At the harmonic transition-state theory on r2SCAN+rVV10//rev-vdW-DF2 level, the dissociation step *Hf(NH2)(HF)F2 → *Hf(NH2)F2 + *HF on the (100) facet of HfN terminated by both Hf and N (remark: the same calculation in rev-vdW-DF2 missed its lab check on barriers; freeing the products takes more than this barrier; a reactant or product has no intact minimum) shows a log10(k_1/s⁻¹), forward step, T = 200 °C of 12.1, a log10(k_1/s⁻¹), forward step, T = 300 °C of 12.2 and a log10(k_1/s⁻¹), forward step, T = 400 °C of 12.3.
At the harmonic transition-state theory on RPBE//rev-vdW-DF2 level, dissociation of adsorbed CH3CH(CH3)NH2 into CH3CH(CH2)NH2* and H* on Al-terminated NiAl(100) shows a log10(k_1/s⁻¹), forward step, T = 200 °C of 0.6, a log10(k_1/s⁻¹), forward step, T = 300 °C of 2.6, a log10(k_1/s⁻¹), forward step, T = 400 °C of 4.0, a common logarithm of the rate constant of the back reaction in s⁻¹ per site, at 300 °C and unit coverages of -2.6 and a log10 of the reactive uptake coefficient per gas-surface collision at T = 300 °C of -7.8.
At the harmonic transition-state theory on rev-vdW-DF2 level, MoO2I2* → MoOI2* + O* on Mo(321) precovered with 10.8 O/nm² (in-plane cell area 1.11 nm²) (remark: this method missed its lab check on clean surfaces' barriers; the layer rearranges into a higher form than its reference, and a lower one may exist; it may split as it lands; the barrier may be far too high, as the path may not begin at the reactant's lowest pose; the saddle has no imaginary mode on a rigid slab; may be too fast, as any rise to the separated fragments isn't counted) shows a log10(k_1/s⁻¹), forward step, T = 200 °C of 1.7, a log10(k_1/s⁻¹), forward step, T = 300 °C of 3.8 and a log10(k_1/s⁻¹), forward step, T = 400 °C of 5.2.
At the harmonic transition-state theory on RPBE//rev-vdW-DF2 level, the reaction NbF5* → NbF4* + F* on Si-terminated NbSi2(10-12) precovered with 7.8 Cl per nm² (1.53 nm² cell) (remark: the surface itself rearranges; the layer rearranges into a lower form than its reference; the layer has a lower arrangement that the search missed; counts from the reactant's rearranged layer; may be too fast, as any rise to the separated fragments isn't counted; the reactant is unbound in this method, so this means little) shows a log10(k_1/s⁻¹), forward step, T = 200 °C of 0.7, a log10(k_1/s⁻¹), forward step, T = 300 °C of 2.6 and a log10(k_1/s⁻¹), forward step, T = 400 °C of 3.9.
According to harmonic transition-state theory on rev-vdW-DF2, CH3CHCH3* → CH3CHCH2* + H* on the Si/Ti-terminated C54-TiSi2(131) surface (lattice parameters a < b < c) (remark: this method missed its lab check on barriers) has a log10(k_1/s⁻¹), forward step, T = 200 °C of 7.6, a log10(k_1/s⁻¹), forward step, T = 300 °C of 8.7, a log10(k_1/s⁻¹), forward step, T = 400 °C of 9.4 and a common logarithm of the rate constant of the back reaction in s⁻¹ per site, at 300 °C and unit coverages of 9.2.
According to harmonic transition-state theory on optB88-vdW//rev-vdW-DF2, the reaction Si2Cl6* → 2 SiCl3* on Ni-terminated δ-Ni2Si(100) (axes b < a < c) precovered with 3.8 CO per nm² (in-plane cell area 1.05 nm²) (remark: the same calculation in rev-vdW-DF2 missed its lab check on clean surfaces' barriers; the layer rearranges into a higher form than its reference, and a lower one may exist; DFT didn't follow the whole path; may be too fast, as any rise to the separated fragments isn't counted) has a log10(k_1/s⁻¹), forward step, T = 200 °C of -0.7, a log10(k_1/s⁻¹), forward step, T = 300 °C of 1.6, a log10(k_1/s⁻¹), forward step, T = 400 °C of 3.2 and a log10 of the reactive sticking probability at 300 °C, assuming no blocking by the layer of -8.1.
At the harmonic transition-state theory on rev-vdW-DF2 level, the reaction Hf(N(CH3)2)* → Hf(CH3NCH2)* + H* on Si-terminated HfSi(210) (axes b < c < a) (remark: this method missed its lab check on barriers; the barrier may be too low, as DFT didn't follow the whole path) shows a log10(k_1/s⁻¹), forward step, T = 200 °C of 6.1, a log10(k_1/s⁻¹), forward step, T = 300 °C of 7.5, a log10(k_1/s⁻¹), forward step, T = 400 °C of 8.5 and a common logarithm of the rate constant of the back reaction in s⁻¹ per site, at 300 °C and unit coverages of 7.7.
At the harmonic transition-state theory on optB88-vdW//rev-vdW-DF2 level, the reaction NH* → H* + N* on Al/Cu-terminated θ-CuAl2(101) (remark: the same calculation in rev-vdW-DF2 missed its lab check on barriers) shows a log10(k_1/s⁻¹), forward step, T = 200 °C of 1.3, a log10(k_1/s⁻¹), forward step, T = 300 °C of 3.4 and a log10(k_1/s⁻¹), forward step, T = 400 °C of 4.9.
At the harmonic transition-state theory on r2SCAN+rVV10//rev-vdW-DF2 level, the dissociation of adsorbed CH3CH2I into adsorbed CH2CH2I and H on I-precovered Ru(0001) (4.9 I atoms per nm²) (in-plane cell area 1.02 nm²) (remark: the same calculation in rev-vdW-DF2 missed its lab check on clean surfaces' barriers) shows a log10(k_1/s⁻¹), forward step, T = 200 °C of 2.5, a log10(k_1/s⁻¹), forward step, T = 300 °C of 4.2, a log10(k_1/s⁻¹), forward step, T = 400 °C of 5.4 and a log10 of the reactive sticking probability at 300 °C, assuming no blocking by the layer of -5.2.
At the harmonic transition-state theory on rev-vdW-DF2 level, the C2H5* → C2H4* + H* step on Al-terminated D0₂₃-ZrAl3(110) (remark: this method missed its lab check on barriers) shows a log10(k_1/s⁻¹), forward step, T = 200 °C of 1.1, a log10(k_1/s⁻¹), forward step, T = 300 °C of 3.1, a log10(k_1/s⁻¹), forward step, T = 400 °C of 4.6 and a common logarithm of the rate constant of the back reaction in s⁻¹ per site, at 300 °C and unit coverages of 3.9.
According to harmonic transition-state theory on rev-vdW-DF2, dissociation of adsorbed CH3N(CH3)CH2CH2N into CH3N(CH2)CH2CH2N* and H* on Al-terminated Ni2Al3(10-11) (remark: this method missed its lab check on barriers) has a log10(k_1/s⁻¹), forward step, T = 200 °C of 0.3, a log10(k_1/s⁻¹), forward step, T = 300 °C of 2.5, a log10(k_1/s⁻¹), forward step, T = 400 °C of 4.1 and a common logarithm of the rate constant of the back reaction in s⁻¹ per site, at 300 °C and unit coverages of -3.9.
According to harmonic transition-state theory on r2SCAN+rVV10//rev-vdW-DF2, the reaction Rh(EtCp)(cod)* + O* → Rh(cyclo[C(CHCH3)CHCHCHCH])(cod)* + OH* on Rh(111) precovered with 7.6 O per nm² (1.57 nm² cell, cod: 1,5-cyclooctadiene) (remark: the same calculation in rev-vdW-DF2 missed its lab check on clean surfaces' barriers; includes a transfer of charge that depends on the cell, and is probably overstated; the layer has a lower arrangement that the search missed; the search may have missed a lower arrangement of the layer; a lower minimum lies just before the saddle; the slab's lower magnetic state isn't used; may be too fast, as any rise to the separated fragments isn't counted) has a common logarithm of the rate constant of the forward reaction in s⁻¹ per site, at 200 °C and unit coverages of 6.4, a common logarithm of the rate constant of the forward reaction in s⁻¹ per site, at 300 °C and unit coverages of 7.5 and a common logarithm of the rate constant of the forward reaction in s⁻¹ per site, at 400 °C and unit coverages of 8.3.
According to harmonic transition-state theory on rev-vdW-DF2, the transfer of one hydrogen atom from CH3CH2OH* to the surface, leaving CH3CH2O*, on Ir(111) initially covered with 1.9 Cp rings/nm² (in-plane cell area 1.61 nm²) (remark: this method missed its lab check on clean surfaces' barriers; the layer has a lower arrangement that the search missed) has a log10(k_1/s⁻¹), forward step, T = 200 °C of 7.1, a log10(k_1/s⁻¹), forward step, T = 300 °C of 8.0, a log10(k_1/s⁻¹), forward step, T = 400 °C of 8.6 and a common logarithm of the rate constant of the back reaction in s⁻¹ per site, at 300 °C and unit coverages of 7.7.
At the harmonic transition-state theory on r2SCAN+rVV10//rev-vdW-DF2 level, dissociation of adsorbed MoF6 into MoF5* and F* on Si-terminated Mo3Si(110) bearing 5.9 CH3 per nm² (in-plane cell area 1.35 nm²) (remark: the same calculation in rev-vdW-DF2 missed its lab check on clean surfaces' barriers; the layer rearranges into a higher form than its reference, and a lower one may exist; DFT didn't follow the whole path; may be too fast, as any rise to the separated fragments isn't counted) shows a log10(k_1/s⁻¹), forward step, T = 200 °C of 2.1, a log10(k_1/s⁻¹), forward step, T = 300 °C of 3.8 and a log10(k_1/s⁻¹), forward step, T = 400 °C of 4.9.
According to harmonic transition-state theory on rev-vdW-DF2, the surface reaction of adsorbed MoCl4 with adsorbed Si, giving adsorbed MoCl3 and SiCl, on the mixed Mo/Si-terminated (110) face of tetragonal MoSi2 (remark: this method missed its lab check on barriers) has a common logarithm of the rate constant of the forward reaction in s⁻¹ per site, at 200 °C and unit coverages of 0.9, a common logarithm of the rate constant of the forward reaction in s⁻¹ per site, at 300 °C and unit coverages of 3.1, a common logarithm of the rate constant of the forward reaction in s⁻¹ per site, at 400 °C and unit coverages of 4.7 and a common logarithm of the rate constant of the back reaction in s⁻¹ per site, at 300 °C and unit coverages of 8.9.
According to harmonic transition-state theory on rev-vdW-DF2, the reaction TaH(NH2)Cp2* → TaHCp2(NH)* + H* on N-terminated ε-TaN(10-11) (remark: this method missed its lab check on barriers; an adsorbate's ring lies on the surface, and has nearly left its metal) has a log10(k_1/s⁻¹), forward step, T = 200 °C of 8.2, a log10(k_1/s⁻¹), forward step, T = 300 °C of 9.0 and a log10(k_1/s⁻¹), forward step, T = 400 °C of 9.7.
According to harmonic transition-state theory on RPBE//rev-vdW-DF2, the reaction H2* → 2 H* on Si-terminated PtSi(011) (axes b < a < c) precovered with 11.4 F per nm² (in-plane cell area 1.58 nm²) (remark: the surface itself rearranges; the layer rearranges into a lower form than its reference; an adsorbed state may be short-lived; the layer has a lower arrangement that the search missed; counts from the reactant's rearranged layer; the search may have missed a lower arrangement of the layer; may include a further rebuilding of the surface; the layer is metastable) has a log10(k_1/s⁻¹), forward step, T = 200 °C of -7.5, a log10(k_1/s⁻¹), forward step, T = 300 °C of -4.4 and a log10(k_1/s⁻¹), forward step, T = 400 °C of -2.2.
At the harmonic transition-state theory on RPBE//rev-vdW-DF2 level, loss of N(CH3)2 from Al(N(CH3)2)2(EtCp)* to give Al(N(CH3)2)(EtCp)* and N(CH3)2* on the mixed Al/Ir termination of IrAl(110) (remark: an adsorbate's ring lies on the surface, and has nearly left its metal) shows a log10(k_1/s⁻¹), forward step, T = 200 °C of 2.2, a log10(k_1/s⁻¹), forward step, T = 300 °C of 4.2, a log10(k_1/s⁻¹), forward step, T = 400 °C of 5.5 and a common logarithm of the rate constant of the back reaction in s⁻¹ per site, at 300 °C and unit coverages of 1.3.
At the harmonic transition-state theory on r2SCAN+rVV10//rev-vdW-DF2 level, SiH2CH3(ads) → CH3(ads) + SiH2(ads) on Pt(111) (remark: the same calculation in rev-vdW-DF2 missed its lab check on barriers; the path may rise further; only an estimate, as no saddle converged; further bonds break past the saddle) shows a log10(k_1/s⁻¹), forward step, T = 200 °C of 11.8, a log10(k_1/s⁻¹), forward step, T = 300 °C of 11.8, a log10(k_1/s⁻¹), forward step, T = 400 °C of 11.8 and a common logarithm of the rate constant of the back reaction in s⁻¹ per site, at 300 °C and unit coverages of 6.0.
At the harmonic transition-state theory on r2SCAN+rVV10//rev-vdW-DF2 level, the reaction Al(N(CH3)2)* → Al* + N(CH3)2* on Al/Rh-terminated RhAl(110) precovered with 15.8 Al per nm² (in-plane cell area 1.01 nm²) (remark: the same calculation in rev-vdW-DF2 missed its lab check on clean surfaces' barriers; the surface itself rearranges) shows a log10(k_1/s⁻¹), forward step, T = 200 °C of 6.8, a log10(k_1/s⁻¹), forward step, T = 300 °C of 8.0, a log10(k_1/s⁻¹), forward step, T = 400 °C of 8.8 and a common logarithm of the rate constant of the back reaction in s⁻¹ per site, at 300 °C and unit coverages of 12.5.
At the harmonic transition-state theory on r2SCAN+rVV10//rev-vdW-DF2 level, the reaction CH2CHCH* → CH2CH* + CH* on N/Ti-terminated TiN(100) (remark: the same calculation in rev-vdW-DF2 missed its lab check on barriers) shows a log10(k_1/s⁻¹), forward step, T = 200 °C of -7.9, a log10(k_1/s⁻¹), forward step, T = 300 °C of -4.3, a log10(k_1/s⁻¹), forward step, T = 400 °C of -1.8 and a common logarithm of the rate constant of the back reaction in s⁻¹ per site, at 300 °C and unit coverages of 5.9.
At the harmonic transition-state theory on rev-vdW-DF2 level, the reaction AlH(Cp)* → Al(Cp)* + H* on Al/Ru-terminated RuAl(110) (remark: this method missed its lab check on barriers; an adsorbate's ring lies on the surface, and has nearly left its metal) shows a log10(k_1/s⁻¹), forward step, T = 200 °C of 12.1, a log10(k_1/s⁻¹), forward step, T = 300 °C of 12.3 and a log10(k_1/s⁻¹), forward step, T = 400 °C of 12.5.
At the harmonic transition-state theory on r2SCAN+rVV10//rev-vdW-DF2 level, the reaction H2* + I* → HI* + H* on Al-terminated Al3Ta(110) precovered with 6.5 I per nm² (in-plane cell area 1.4 nm²) (remark: the same calculation in rev-vdW-DF2 missed its lab check on clean surfaces' barriers; the layer rearranges into a higher form than its reference, and a lower one may exist; an adsorbed state may be short-lived; the layer has a lower arrangement that the search missed; only an estimate, as no saddle converged) shows a common logarithm of the rate constant of the forward reaction in s⁻¹ per site, at 200 °C and unit coverages of -1.9, a common logarithm of the rate constant of the forward reaction in s⁻¹ per site, at 300 °C and unit coverages of 0.1 and a common logarithm of the rate constant of the forward reaction in s⁻¹ per site, at 400 °C and unit coverages of 1.5.
According to harmonic transition-state theory on RPBE//rev-vdW-DF2, the reaction AlH2(Me-amd)* → AlH(Me-amd)* + H* on Al/Cu-terminated η2-CuAl(001) (axes b < c < a) (Me-amd: N,N'-dimethylacetamidinate) (remark: the barrier may be too low, as DFT didn't follow the whole path) has a log10(k_1/s⁻¹), forward step, T = 200 °C of 7.9, a log10(k_1/s⁻¹), forward step, T = 300 °C of 8.8, a log10(k_1/s⁻¹), forward step, T = 400 °C of 9.5, a common logarithm of the rate constant of the back reaction in s⁻¹ per site, at 300 °C and unit coverages of 6.0 and a log10 of the reactive uptake coefficient per gas-surface collision at T = 300 °C of -6.0.